Computed values

1. α-cristobalite SiO<sub>2</sub>(101) surface with 4.9 single silanols/nm², etch step (*O)2SnF2 + HF(g) + H2O(g) → (*O)SnF3···*OH + H2O(g) (HF adding across the Sn-O back bond, with H2O as the proton's relay; once the site has reacted with 1 HF; Sn in place of the reacting Si atom; the site also has a dative bond to *OH), 1.63 nm² slab model: r2SCAN+rVV10 (remark: the saddle covers only a later part of the step) change in outward dipole moment per cell from the initial surface to the transition state 0.02 e Å
2. hydroxylated monoclinic HfO2(-111), with 2.3 terminal OH and 2.3 bridging OH per nm², surface Hf atom (bonded to 6 O, and to Br of the adsorbate; 2.0 Å below the adsorbate-free surface's top heavy atom) beside reacted HBr (split into Br (on Hf) and H (on O)), coverage 0.76 per nm²: r2SCAN on r2SCAN+rVV10 geometries (remark: other products may be lower) Bader effective charge of hafnium in the ground state 2.60 e, Bader charge on core-ionised Hf, counting the hole's positive charge 2.71 e
3. clean Si(001)-2×1 with +1.5% in-plane biaxial strain, reaction SiH3CH3(g) → SiH2CH3* + H* (dissociative adsorption) at the two atoms of one dimer (bare Si and bare Si), lateral cell area of 2.44 nm²: transition-state theory on r2SCAN+rVV10 (remark: this method missed its lab check on barriers) log10(rate/s⁻¹) per free site from the gas at 1 Torr, 400 °C 3.9, log10(rate/s⁻¹) per free site from the gas at 1 Torr, 600 °C 3.5, log10(rate/s⁻¹) per free site from the gas at 1 Torr, 800 °C 3.2, log10(rate/s⁻¹) per free site from the gas at 1 Torr, 1000 °C 3.1, log k (base 10, s⁻¹) referenced to the adsorbed state, T = 400 °C 10.4, log k (base 10, s⁻¹) referenced to the adsorbed state, T = 600 °C 10.8
4. organosilicate glass (SiCOH) with one methyl group to three Si (modelled as Si30C10O55H30), one HCl molecule, at one cell's bottleneck, centred 1.13 Å from the nearest atom of the undisturbed glass, closest contact H to O 1.73 Å: r2SCAN on r2SCAN+rVV10 geometries (remark: not checked against measurements; the glass is a bond-switching model; the top is approximate, as no saddle converged) percolation barrier for permeation through the glass, measured from the free gas 0.64 eV, bottleneck energy of the easiest diffusion path through the glass, relative to the most stable site 0.86 eV
5. adsorbate-free cubic-phase TaN(100) with structural distortion, S atom (in F2S; bonded to 2 F, and to Ta of the surface) of reacted SF6 (split into F2S (on Ta) and 4 × F (on Ta)), surface coverage 0.65 nm⁻²: RPBE ΔSCF on r2SCAN+rVV10 geometries (remark: not checked against measurements; the thin slab distorts; the surface is metastable, as it has a lower form; the slab is probably too thin, so it may be 0.4 eV off; other products may be lower) shift in S 2p3/2 core ionisation energy (binding energy plus adsorbate-free surface work function) relative to sulfur attached to 6 F in SF<sub>6</sub> gas -11.07 eV
6. P-3m1 Pt2Al3(01-12) with 15.9 O atoms per nm², deposited at random and annealed, averaged over 2 independent structures, in-plane cell area 151 Å²: PBEsol + Boltzmann transport (remark: the same calculation in r2SCAN missed its lab check on pure metals) non-specularity 1 − p of electron scattering (0 if specular) 0.883, surface-scattering contribution to the resistivity–thickness product per surface, thick-film limit, averaged over current directions 25.23 μΩ cm nm, one surface's contribution to (ρ − ρ<sub>0</sub>)d in a thick film with current along [2-1-10] 19.95 μΩ cm nm, one surface's contribution to (ρ − ρ<sub>0</sub>)d in a thick film with current along [01-1-1] 30.54 μΩ cm nm
7. amorphous In-Zn-O with In:Zn = 1:1, O atom (of a hydroxyl; neighbours In at 2.14 Å (which has 6 O), In at 2.19 Å (6 O), In at 2.39 Å (6 O); H at 0.989 Å; 0.99 Å from the defect) at an O vacancy holding two H (charge +2; as one H on metal and a hydroxyl; the missing O was bonded to 4 In; nearest metals In at 2.0 Å, In at 2.1 Å, In at 2.4 Å, In at 2.6 Å and In at 3.5 Å): LAK on r2SCAN geometries (remark: such values missed their lab check; a learned potential made the glass) ¹⁷O NMR quadrupolar coupling parameter C_Q -5.02 MHz, quadrupolar asymmetry parameter η<sub>Q</sub> 0.57
8. bare NiAl(110), surface Al atom (bonded to 6 Ni and 3 Al, and to O of the adsorbate; level with the adsorbate-free surface's top heavy atom; one of 2 alike) beside reacted acetic acid (split into C2H3O (on Al and Ni) and OH (on Al and Ni)), coverage 1.08 per nm²: RPBE ΔSCF on r2SCAN+rVV10 geometries (remark: its lab check passed, but had no case like this; its calibration, in a metal, may not carry over; other products may be lower) Al 2p3/2 BE (vs. E<sub>F</sub>, one-point calibration to experiment) 72.88 eV
9. beta-Si<sub>3</sub>N<sub>4</sub> [P6<sub>3</sub>/m], Pd incorporated on the Si sublattice (PdSi), lowest-energy configuration for each charge state: hybrid DFT (HSE06) (remark: the spin is unsure; the supercell may bias an open shell's anisotropy; not checked against measurements) defect level E(0/-1) − E<sub>v</sub>, hydrostatic strain with ΔV/V₀ = -1.5% 1.558 eV, defect level E(0/-1) − E<sub>v</sub>, hydrostatic strain with ΔV/V₀ = +1.5% 1.363 eV, ε(0/-1) − E<sub>VBM</sub> at -2% biaxial (001) strain 1.726 eV, ε(0/-1) − E<sub>VBM</sub> at +2% biaxial (001) strain 1.274 eV, Fermi level above E<sub>V</sub> at which the stable charge state changes between 0 and -1, for the lowest-energy defect orientation at -1% strain under uniaxial stress along [100] 1.497 eV, Fermi level above E<sub>V</sub> at which the stable charge state changes between 0 and -1, for the lowest-energy defect orientation at +1% strain under uniaxial stress along [100] 1.469 eV
10. reaction GeHI<sub>3</sub>(g) + e⁻ → GeHI<sub>2</sub>⁺(g) + I⁻(g) + e⁻: PBE0-D3(BJ)//ωB97X-D3(BJ) (remark: not checked against measurements) minimum energy thermochemically required for the reaction at 0 K 7.18 eV
11. Mn at the fcc Ir Σ9 (114)[1-10] symmetric tilt GB, one segregated atom for every 1.25 nm² of boundary: DFT (r2SCAN) (remark: not checked against measurements; the parted cell's thin grains changed as it relaxed) free surface segregation energy E<sub>seg</sub> (bulk Ir substitutional reference, most stable site on either fracture surface, exothermic negative) -0.64 eV
12. Mo [Im-3m], free-standing [110] nanowire (d = 0.79 nm), 14 atoms/cell: DFT (r2SCAN) (remark: magnetic here, unlike the bulk, perhaps spuriously) average change in bond distances from the unrelaxed bulk cut to the optimized geometry -3.6 %, maximum wire width measured from nucleus to nucleus 7.3 Å
13. Ta [Im-3m], [111] compression with full transverse and shear relaxation: DFT-PBEsol (remark: past the first instability in r2SCAN) compressive Cauchy stress at a compressive strain of 10% 25.2 GPa, compressive Cauchy stress at a compressive strain of 12% 36.4 GPa, compressive Cauchy stress at a compressive strain of 14% 50.7 GPa, compressive Cauchy stress at a compressive strain of 16% 67.9 GPa, compressive Cauchy stress at a compressive strain of 18% 89.1 GPa, compressive Cauchy stress at a compressive strain of 20% 116.2 GPa
14. reaction Al(iPr-amd)(CH3)* → Al(CH3)* + iPr-amd* on Al-terminated θ-CuAl2(001), iPr-amd: N,N'-diisopropylacetamidinate: optB88-vdW//rev-vdW-DF2 (remark: the same calculation in rev-vdW-DF2 missed its lab check; the saddle has no imaginary mode on a rigid slab) E<sub>a</sub> from the adsorbed reactant 0.92 eV
15. gas-phase reaction PtF5 → PtF4 + F: ωB97M-V//PBE0-D3(BJ) (remark: not checked against measurements; unsure, as CCSD(T) disagrees; spin-orbit coupling is treated only roughly) bond dissociation energy at 298 K (as an enthalpy) 125.5 kJ/mol, reaction Gibbs free energy at 298 K and 1 bar 87 kJ/mol, reaction Gibbs free energy at 500 K and 1 bar 60 kJ/mol, reaction Gibbs free energy at 700 K and 1 bar 33 kJ/mol
16. pristine (110) facet of rutile-type SnO<sub>2</sub>, Mo atom (in ClMoO2; bonded to 2 O and Cl, and to 3 O of the surface) of the adsorbed product of the step MoO2Cl2 → MoO2Cl* + Cl*, surface coverage 0.78 nm⁻²: HSE06 ΔSCF on r2SCAN+rVV10 geometries (remark: its lab check passed, but had no case like this; its calibration, in a metal, may not carry over; the product may have lower forms; less sure, as electrons probably drifted into a level that the hole pulls down; functionals disagree widely; less sure for a transition metal in a compound) Mo 3d5/2 core ionization energy (relative to the vacuum level of the surface with no adsorbate, calibrated using one experimental peak) 239.90 eV